Computed values

| Compound | Space group | System | measured | Method | Remark | Result |
|---|---|---|---|---|---|---|
| orthorhombic Mg<sub>2</sub>Ga<sub>2</sub>O<sub>5</sub> | Ima2 | - | - | r2SCAN+rVV10 | - | atomic volume 10.2 Å³/atom |
| orthorhombic Fe<sub>5</sub>B<sub>6</sub> | Cmmm | no spin | - | r2SCAN | - | volumetric mass density 6.91 g/cm3; cohesive energy per atom 5.52 eV/atom; D(E<sub>F</sub>) 0.83 per eV per atom |
| Mg2CdZnSe4 | I-42m | (102) surface | - | r2SCAN+rVV10 | - | E<sub>vac</sub> − E<sub>VBM</sub> 6.24 eV |
| L21 Co<sub>2</sub>VSi | - | double counting: fixed, kelvin: 600 | - | r2SCAN+DMFT at 600 K with a fixed double counting | - | minimum of the magnetic-ion character at the VBM and at the CBM (DMFT, 0 if gapless or if the gap is set by a wide band) 0.00 % |
| hexagonal AuInO<sub>2</sub> | P6<sub>3</sub>/mmc | neutral missing O atom | - | r2SCAN | - | vacancy-induced Δμ<sub>tot</sub> 0.00 Bohr magnetons |
| orthorhombic SrTa<sub>2</sub>O<sub>6</sub> (strontium metatantalate) | Pbam | - | - | r2SCAN | - | volumetric mass density 7.53 g/cm3; energy above the lowest-energy combination of other phases 25 meV atom⁻¹; cohesive energy per atom 7.13 eV/atom |
| Sc2CuGa8 | P4/mmm | - | - | BEEF-vdW | - | net spin moment 0.00 Bohr magnetons per atom |
| monoclinic InAsTe<sub>3</sub> (001) | P2<sub>1</sub>/m | - | - | the study of adsorption in HSE06 (starting from r2SCAN+rVV10's structures) | at this coverage | adsorption energy E<sub>ads</sub> of H at the HSE06 level 0.79 eV |
| alpha-PdBi2 | C2/m | (001) surface | - | r2SCAN | - | work function φ 4.17 eV |
| Th2Zn17-type Th<sub>2</sub>Co<sub>17</sub> | - | - | - | r2SCAN | - | atomic volume 12.9 Å³/atom |
| Mg2HgZn2Se5 | C2 | - | - | r2SCAN+rVV10 | - | atomic volume 25.0 Å³/atom |
| rhombohedral Ca<sub>3</sub>Al<sub>2</sub>O<sub>6</sub> (C3A) | R-3 | - | Ca3Al2O6 (amorphous): formation enthalpy = -849 kcal/mol | r2SCAN+rVV10 | - | enthalpy of formation -3.26 eV/atom |